Within PBEsol on r2SCAN geometries, Zr at an Ru site in a-Ru₅₀Zr₅₀ (mean over sites) (remark: the same calculation in r2SCAN missed its lab check; a learned potential made the glass; only 1 site gave a value; sites were chosen for an easy hop of the host's atom) is found to have an activation energy of the vacancy hop relative to Ru's own (barrier difference less binding) of -0.38 eV. Pt at an Ru site in a-Ru₅₀Zr₅₀ (mean over sites) was studied in RPBE on r2SCAN geometries (remark: the same calculation in r2SCAN missed its lab check; a learned potential made the glass; sites were chosen for an easy hop of the host's atom), where its activation energy of the vacancy hop relative to Ru's own (barrier difference less binding) equals -0.10 eV.